Simulation summary

Compound, Symmetry, Method, Remark, Formation energy per atom [eV atom⁻¹]
Au2O6ScY, P2/m, SevenNet-0 (machine-learned potential), -, -1.81
Au3Sb, I4/mmm, MS-PBEl, -, 0.04
C4Mo2TaW, P2/m, DFT (PBEsol), -, -0.08
AlRu3Ti2, P4/mmm, MS2, -, -0.81
LuNbO4, Cmcm, r2SCAN+D3(BJ), -, -3.26
GeO8Si2Sn, Cmm2, DFT (PBEsol), -, -2.18
Cl4CsInRb2, P2/m, vdW-DF-cx, -, -1.79
AuCdCuSiTe4, I-4, PET-OMAD-S (machine-learned potential), -, -0.08
Br5SbSr4, C2/m, DFT (PBEsol), -, -1.98
B6Nb2Sc, P6/mmm, vdW-DF3-opt1, doubtful: it includes the strain energy of another functional's geometry, -0.90
NbPt2, Immm, DFT-LDA, -, -0.72
Cl2HK, I4/mcm, r2SCAN+D3(BJ), -, -1.50
As3Ga2In4P3, P3m1, DFT (PBEsol), -, -0.22
Co4In3Ge, Pmmm, PET-OMat-S (machine-learned potential), -, 0.08
Hf4InN2Zn, P-6m2, HSE06 hybrid DFT, -, -1.04
LuAgSn, P63mc, WC, doubtful: it includes the strain energy of another functional's geometry, -0.56
Na3TaSe3S, Cm, DFT (PBEsol), -, -0.94
MoAs2, Pa-3, HSE06 hybrid DFT, doubtful: it includes the strain energy of another functional's geometry, 0.21
Ge5Se6, C2/m, r2SCAN meta-GGA, -, -0.15
TiPtPd2, Cmcm, r2SCAN meta-GGA, -, -0.77
GeB2ZrS3O3, P1, r2SCAN meta-GGA, -, -1.68
AsCuSSi, R3m, DFT (PBEsol), -, -0.30
S2Sc3, R-3m, HSE06 hybrid DFT, doubtful: it includes the strain energy of another functional's geometry, -1.65
CsH6K2N3, Cm, DFT (PBEsol), -, -0.38